Computed values

When Al6 As6 Ga1 Sb1 (Imm2, #44) is calculated with PBE, the me* is 0.11 mₑ.
When Al1 As3 Ga1 In1 (Imm2, #44) is calculated with PBE, the heat of formation is -0.34 eV/atom.
When ruthenium mononitride (P-62m, #189) (lattice parameters set to TaN values) is calculated with PBE, the average DOS within approximately ±0.2 eV of the Fermi level is 1.023 states/eV per atom, the spin polarization near EF is 5.93 % and the largest atomic spin magnetic moment is 0.567 Bohr magnetons.
We ran PBE on Ca2 O6 Sn1 Ta1 (P4/mmm, #123) (P = 2.5 GPa) and found that its lattice parameter a is 4.036 Å, its unit cell dimension c is 8.138 Å, its D_calc is 5.961 g/cc, its avg. NN distance rNN is 2.170 Å and its average of the 12 shortest interatomic distances from the Ca site is 2.862 Å.
We ran PBEsol on Ag3 In1 Ni2 (P-6m2, #187) (+2% (0001) biaxial strain, out-of-plane dimension fixed) and found that its average DOS within approximately ±0.2 eV of the Fermi level is 0.625 states/eV per atom and its ⟨σ∥⟩ (tension positive) is 4.742 GPa.
Measurements on SiC (4H, P63mc) find a Young's modulus of 480 GPa (single crystal, 298 K, p-type layer, doubly-clamped beams, resonant beam frequency). Measurements on SiC (phase not stated) find a shear modulus of 169 GPa (296 K, listed among synthetic fibers). When 2H-carborundum (P63mc, #186) is calculated with GFN1-xTB (tight binding), the arithmetic mean of the Voigt and Reuss shear moduli is 132.9 GPa, the modulus of elasticity (Hill average) is 327.2 GPa, the C11 is 396.6 GPa, the C12 is 121.8 GPa, the C13 is 80.01 GPa and the C33 is 469.4 GPa.
We ran rev-vdW-DF2 on Sn4C3Ge (P63mc) and found that its D_calc is 6.366 g/cc, its avg. NN distance rNN is 2.257 Å, its lattice parameter a is 3.727 Å, its unit cell dimension c is 25.30 Å and its average distance from the Sn site to its first coordination shell is 2.245 Å.
When rhombohedral BiAlO3 (R3c) (+1.2% uniaxial strain along [0001]) is calculated with PBEsol, the E_strain is 0.954 meV per atom and the axial stress under uniaxial loading (tensile positive) is 2.490 GPa.
We ran WC on Cd2 Mg1 S3 (P3m1, #156) and found that its theoretical band gap Eg is 1.46 eV.
When C1 Hf4 N3 (I4/mmm, #139) (P = 4 GPa) is calculated with BLYP, the theoretical band gap Eg is 0.00 eV.
When RbGaF4 (I-4m2) (on the lattice of CsGaF4) is calculated with PET-MAD-S 1.6 (machine-learned potential), the C44 is 1.13 GPa.
We ran PBEsol on Co3 Pd1 Si4 (R3, #146) and found that its lattice parameter a is 6.324 Å, its unit cell dimension c is 7.874 Å, its D_calc is 7.225 g/cc, its avg. NN distance rNN is 2.331 Å, its shortest Si–X distance (X in the first shell) is 2.320 Å and its largest Si–ligand distance in the first coordination shell is 2.918 Å.
We ran HSE06@PBE on Au3 K3 Sb2 (R-3m, #166) ([0001] axis strained uniaxially by +0.75%) and found that its theoretical band gap Eg is 1.56 eV.
When SeS2 (C2) (at 4 GPa) is calculated with PBE+D3(BJ) (remark: doubtful), the directionally averaged hole effective mass (harmonic mean) is 0.325 mₑ.
We ran LDA on B2 Co1 Fe2 Ni1 (Fmm2, #42) (ε_biax = +0.75% in the (001) plane) and found that its largest Fe–ligand distance in the first coordination shell is 2.641 Å and its relative change in the (001) interplanar spacing is -0.659 %.
We ran PBE on Al1 Ga1 N2 (P3m1, #156) (+3.6% (0001) biaxial strain, out-of-plane dimension fixed) and found that its theoretical Eg^dir is 1.957 eV.